r2SCAN predicts that BaAl₂S₂Se₂ (space group Cccm) (remark: doubtful) has a mean electron effective mass of 0.67 electron masses.
r2SCAN predicts that Y₃NiGa₃Si₂ (space group P6̄2m) has a volume of 18.7 Å³ per atom.
r2SCAN+D3(BJ)-ATM gives the point defect V_Sc⁰ (4-fold site) in Sc₂I₃ (space group C2/m) (30-atom supercell, Sc-rich conditions) a formation energy of 2.43 eV.
r2SCAN+SOC gives B19 WIr (space group Pmma) a formation energy of -0.29 eV per atom.
HSE06+D3(BJ) predicts that ZrSn₃S₅Te₃ (space group P3m1) has a density of states within about 0.4 eV of the Fermi level of 0.135 states/eV per atom.
HSE06 gives the point defect Re_Pd in L12 PdCu₃ (1 of 8 replaced) a density of states within about 0.4 eV of the Fermi level of 0.322 states/eV per atom.
HSE06 gives the (101) surface plane of Ba₂Zn (space group I4/mcm) (13.7 Å thick film) a density of states within about 0.2 eV of the Fermi level of 1.015 states/eV per atom.
HSE06 predicts that a neutral Pd vacancy in MgPd4Zn2Ga (space group P4/mmm) (32-atom cell, from the pure elements) (remark: doubtful: it includes the strain energy of another functional's geometry) has a formation energy of 1.99 eV.